Computed values

We ran DD-r2SCAN on Au on the Hf site (AuHf) in monoclinic HfO₂ (space group P2₁/c) (total spin moment of 1 μB in the +2 charge state and 0 μB in the +1 charge state) (remark: from an extrapolated curve; such values missed their lab check) and found that its ΔE_rel at q = +2, initial geometry q = +1 is 1.13 eV and its S (q = +2, from the q = +1 geometry) is 35.